Simulation summary

Ti2TaRh3 intermetallic [P4/mmm], (110) facet, slab thickness = 8.2 Å
functional: PBEsol
work function φ: 4.30 eV

beta-tungsten monoboride [Cmcm], substitutional carbon on the boron site, 1 of 14 replaced
functional: LDA
electronic density of states near the Fermi level (within about 0.4 eV): 0.397 states/eV per atom

Ba2ZrTiO6 [Fm-3m], La substituting for Zr, 1 in 4
functional: HSE06
remark: doubtful
net spin magnetisation per cell: 1 Bohr magnetons

Cs2AgCuBrCl5 [Fmm2]
functional: SevenNet-l3i5 (machine-learned potential)
VRH shear modulus G: 6.68 GPa
Hill Young's modulus EH: 17.27 GPa
max. Γ phonon freq. (computed cell): 317.1 cm^-1
ΔH_mix relative to Cs2AgCuBr6 (I4/mmm) and Cs2AgCuCl6 (I4/mmm): -1.525 meV per atom
ν_VRH: 0.294
speed of sound (longitudinal, polycrystalline): 2.452 km s⁻¹

SrCa4Au2 intermetallic [P2_1/m]
functional: MACE-MPA-0 (machine-learned potential)
V/N: 32.9 A^3/atom

TiTe (titanium(II) telluride) [Pnma]
functional: r²SCAN+rVV10
electronic density of states near the Fermi level (within about 0.2 eV): 0.654 states/eV per atom

platinum telluride (PtTe5) [Cmmm]
functional: PBEsol
electronic density of states near the Fermi level (within about 0.2 eV): 0.327 states/eV per atom

Nb3Si5C8 [P3m1], substitutional nitrogen on the carbon site (site 4 of 8), x_N = 4.17%
functional: r²SCAN
electronic density of states near the Fermi level (within about 0.4 eV): 0.365 states/eV per atom

hafnium tantalum niobium carbide (Hf3TaNb2C6) [C2/m]
functional: HSE12s
calculated energy band gap: 0.00 eV

FeCo8 intermetallic [I4/mmm]
functional: PBEsol
V/N: 10.5 A^3/atom

Ca6S2OCl6 [P-31m]
functional: GAM
orientationally averaged effective hole mass (harmonic average): 1.561 m0

rubidium nickel chloride (Rb2NiCl5) [I4mm]
functional: PET-OMat-S (machine-learned potential)
single-crystal elastic constant C44: 6.93 GPa
ν_VRH: 0.276
speed of sound (longitudinal, polycrystalline): 2.622 km s⁻¹
transverse wave speed cT in a polycrystalline solid: 1.458 km s⁻¹
ΘD (elastic): 153.9 K

Mg3ZnS3Te [Pm]
functional: HSEsol
calculated energy band gap: 2.85 eV

Ti8Ta2Al4C5Cl [Pm], near configuration
functional: PBEsol
electronic density of states near the Fermi level (within about 0.4 eV): 0.406 states/eV per atom

potassium manganese hydride (K2MnH6) [Fm-3m], (110) facet, slab thickness = 5.7 Å
functional: LDA
ionisation energy: 5.70 eV

yttrium ruthenium nickel phosphide (Y2RuNi3P4) [P-4m2], substitutional antimony on the phosphorus site (site 2 of 3), 1 of 16 replaced
functional: PBEsol
electronic density of states near the Fermi level (within about 0.4 eV): 0.448 states/eV per atom

NbZn2Ga [P4/mmm], neutral Zn-on-Nb antisite, 32-atom cell
functional: r²SCAN
electronic density of states near the Fermi level (within about 0.4 eV): 0.259 states/eV per atom

Hf4CN [I41md]
functional: PBEsol
electronic density of states near the Fermi level (within about 0.4 eV): 0.490 states/eV per atom

TiCo8 intermetallic [I4/mmm]
functional: SOGGA
remark: doubtful: it includes the strain energy of another functional's geometry
heat of formation: -0.09 eV/atom

InSbSe2 [R-3m]
functional: PBEsol
V/N: 26.1 A^3/atom

Fe4CoGa2 intermetallic [R-3m], (0001) facet, slab thickness = 17.4 Å
functional: HSE06
remark: doubtful
work function φ: 3.93 eV

mercury zinc sulfide (HgZn2S3) [R3m]
functional: HSEsol
calculated energy band gap: 1.63 eV

WMo2Se3Te3 [Cm]
functional: vdW-DF-cx
remark: doubtful: it includes the strain energy of another functional's geometry
heat of formation: -0.33 eV/atom

Pb8S5Se3 [P2/m], Te substituting for Se (site 1 of 2), 1 in 6
functional: r²SCAN+rVV10
remark: doubtful: it includes the strain energy of another functional's geometry
ΔE_sub: 0.62 eV